formula  symmetry  case  theory  remark  result
KSr3Zn2  P4mm  -  SCAN  -  density of states within about 0.2 eV of the Fermi level 0.860 states/eV per atom
Cd₃HgZn₃Se₇  R3m  -  PET-MAD-S 1.6 (machine-learned potential)  -  elastic constant C44 17.04 GPa; Poisson's ratio (Hill average) 0.334; longitudinal speed of sound in a polycrystal 3.657 km/s; transverse speed of sound in a polycrystal 1.826 km/s; elastic Debye temperature 205.2 K
KCuH₂  C2/m  -  r²SCAN  -  volume 15.7 Å³/atom
Ni₂Ge  P-62m  -  optB88-vdW  -  volume 12.3 Å³/atom
Mg₄Mn₄Si₃Ge  I4mm  +1% [110] uniaxial strain  r²SCAN  not the ground state; doubtful: the cells may be in different spin or electronic states, so their differences needn't come from the stated change  volume 16.5 Å³/atom
LaScPt2Ge2  P-3m1  -  GGA-PBEsol  -  volume 19.4 Å³/atom
Y₂CuSn  P4/mmm  -  r²SCAN  -  resistivity times mean free path, ρλ (in the basal plane) 14.98 10⁻¹⁶ Ω m²; resistivity times mean free path, ρλ (along c) 16.69 10⁻¹⁶ Ω m²
CaHfIrAl  F-43m  -  vdW-DF3-opt1  -  lowest optical phonon at the zone centre (negative if imaginary) 126.8 cm⁻¹